Computed values

Compound  Symmetry  Case  Method  Result  experiment
WRuO4  Cmmm  phosphorus replacing oxygen (next to 2 Ru and 1 W), with 6.25% phosphorus  r²SCAN  cell length a 6.951 angstrom; unit cell dimension b 6.840 angstrom; cell parameter along the c axis 2.881 angstrom; average bond length at the dopant site (3 nearest neighbors) 2.204 angstrom; lattice volume change on a per-atom basis 4.465 %  -
Sb  C2/m  (10-10) biaxial strain, ε∥ = -1%  GGA-PBE  cell length a 7.645 angstrom; unit cell dimension b 4.335 angstrom; cell parameter along the c axis 4.586 angstrom  -
NiSi2  Fm-3m  -  GGA-PBEsol  cell length a 5.389 angstrom; theoretical density 4.874 g/cm^3; mean nearest-neighbour (NN) spacing 2.334 angstrom; minimum distance between any two atoms 2.334 angstrom  a = 5.406 Å (cubic), density 4.83 g/cm³
MnSi2  I4/mcm  -  GGA-PBE  cell length a 5.683 angstrom; cell parameter along the c axis 4.660 angstrom  -
HfTi3O8  Cm  nitrogen replacing oxygen (site 2 of 8), with 4.17% nitrogen  GGA-PBEsol  cell length a 12.56 angstrom; unit cell dimension b 3.834 angstrom; cell parameter along the c axis 8.744 angstrom; average bond length at the dopant site (2 nearest neighbors) 1.920 angstrom; lattice volume change on a per-atom basis 0.409 %  -
ZnGeCS  I212121  selenium replacing sulfur, site fraction 1/8  GGA-PBEsol  cell length a 4.877 angstrom; unit cell dimension b 4.998 angstrom; cell parameter along the c axis 10.21 angstrom; average bond length at the dopant site (4 nearest neighbors) 2.441 angstrom; lattice volume change on a per-atom basis 0.976 %  -
ZB GaAs  -  aluminum replacing gallium, site fraction 1/16  GGA-PBE  cell length a 5.766 angstrom; average bond length at the dopant site (4 nearest neighbors) 2.484 angstrom; lattice volume change on a per-atom basis -0.106 %  -
Co2NiSi6  P-3m1  manganese replacing cobalt, with 12.5% manganese  GGA-PBE  cell length a 3.808 angstrom; cell parameter along the c axis 9.326 angstrom; average bond length at the dopant site (8 nearest neighbors) 2.328 angstrom; lattice volume change on a per-atom basis 0.562 %  -
Ge2BiSb3Te8  P1  -  GGA-PBEsol  cell length a 4.231 angstrom; unit cell dimension b 7.301 angstrom; cell parameter along the c axis 13.50 angstrom  -
In2GaAlAs4  Pmm2  -  GGA-PBE  cell length a 4.211 angstrom; unit cell dimension b 8.422 angstrom; cell parameter along the c axis 5.970 angstrom; theoretical density 4.911 g/cm^3; mean nearest-neighbour (NN) spacing 2.545 angstrom; mean As–neighbor distance (4 nearest neighbors) 2.583 angstrom  -
WCoSi4  P4/mmm  -  GGA-PBEsol  cell length a 3.528 angstrom; cell parameter along the c axis 6.732 angstrom  -
In2CTe  R3m  -  GGA-PBE  cell length a 4.012 angstrom; cell parameter along the c axis 22.11 angstrom  -